Computed values

We ran r²SCAN on Ca4Al6O12S (I-43m) and found that its position of the strongest Raman peak is 190 cm^-1, its percent of the area under the Raman spectrum due to the strongest band is 24, its differential Raman cross section per unit volume of the strongest line is 13 ×10⁻⁹ per cm per sr, its summed Raman efficiency ΣS_i (all peaks) is 53 ×10⁻⁹ per cm per sr and its directionally averaged high-frequency permittivity is 2.67.